crystal, space group, theory, DOS within ~0.4 eV of E_F [states/eV per atom]
orthorhombic Pd5Au2Cu, Pbam, HSE06 hybrid DFT, 0.553